Simulation summary

RuSeS (space group P2₁3, cubic); r2SCAN+rVV10; ΔEf -0.63 eV per atom
NpCoB₄ (space group Pbam, orthorhombic), no spin; DFT (r2SCAN); ΔEf -0.32 eV per atom
AgScSe₂ (space group P3̄m1, trigonal); hybrid DFT (HSE06); ΔEf -1.28 eV per atom
NbRh2B2 (space group Cc); DFT (r2SCAN); ΔEf -0.61 eV per atom
LiScPtZn (space group F-43m); DFT (r2SCAN); ΔEf -0.73 eV per atom
HoNiSe (space group P63/mmc); DFT (r2SCAN); ΔEf -1.11 eV per atom
Li₄CaAs₂ (space group R3̄m, rhombohedral); r2SCAN+rVV10; ΔEf -0.99 eV per atom
MnPd₂ (space group Pnma, orthorhombic); DFT (r2SCAN); ΔEf -0.41 eV per atom
Co3BO6 (space group P21); r2SCAN+U; ΔEf -1.53 eV per atom
HS₂Br₃ (space group P1, triclinic); rev-vdW-DF2; ΔEf -0.01 eV per atom
KNiI₄ (space group P1̄, triclinic); DFT-PBE; ΔEf -0.49 eV per atom
CsAsO3 (space group Cmc21); DFT (r2SCAN); ΔEf -1.67 eV per atom
sulfur tetrabromide (space group P2₁3, cubic); r2SCAN+rVV10; ΔEf 0.00 eV per atom
YPtIn (space group Pnma, orthorhombic); DFT (r2SCAN); ΔEf -1.10 eV per atom
TiPdSb₄ (space group I422, tetragonal); DFT (r2SCAN); ΔEf -0.27 eV per atom
ZrPt (space group Cm), no spin; DFT (r2SCAN); ΔEf -1.21 eV per atom; vs experimental value: ZrPt (Cmcm): formation enthalpy -190 kJ/mol
TiNi₂B₂ (space group I4/mmm, tetragonal); DFT (r2SCAN); ΔEf -0.61 eV per atom
ScPtGe (space group F4̄3m, cubic); DFT (r2SCAN); ΔEf -1.04 eV per atom
Au₄InBi (space group F4̄3m, cubic); DFT (r2SCAN); ΔEf -0.01 eV per atom
BaCu₂HfSe₄ (space group C2/m, monoclinic); r2SCAN+rVV10; ΔEf -1.27 eV per atom
NaBaAlTe3 (space group Cmcm), no spin; DFT (r2SCAN); ΔEf -1.24 eV per atom
KLiNiP2 (space group Cmcm); DFT (r2SCAN); ΔEf -0.59 eV per atom
Suzuki phase Li₆MgF₈; DFT (r2SCAN); ΔEf -3.26 eV per atom
Gd₃AlO₆ (space group Cmc2₁, orthorhombic); DFT-PBE; ΔEf -3.35 eV per atom